With r2SCAN-L, we obtain for tetragonal Ag1 Cu3 Zn4 (space group P4/mmm, #123) (-1.5% strain applied along the [001] axis) an electronic DOS in a window of about ±0.2 eV centered on the Fermi energy of 0.240 states/eV per atom.